First-principles data

Q: What does HSE give for a Zn substitutional on Bi in BiSbTe₃ (space group P2/m) (an ordered alloy) (remark: this method missed its lab check)?
A: The highest stable charge q is 0.00 e and the lower end of the stable charge-state range is -1 e.

Q: What does DD-RSH-CAM give for an I substitutional on S in cubic ZnS (remark: this method missed its lab check)?
A: The highest stable charge q is 1 e and the lower end of the stable charge-state range is 0.00 e.

Q: What does r2SCAN+rVV10 with HSE06 band edges give for a vanadium substitutional on Hf in 1T-HfS₂ (space group P3̄m1) (remark: this method missed its lab check)?
A: The highest stable charge q is 1 e.

Q: What does DD-RSH-CAM give for a Zn substitutional on Ga in ordered Ga₀.₈₇₅Al₀.₁₂₅As (space group F4̄3m) (an ordered alloy, on the 24g site with 4 As neighbours at a mean 2.46 Å) (remark: this method missed its lab check)?
A: The highest stable charge q is 0.00 e and the lower end of the stable charge-state range is -1 e.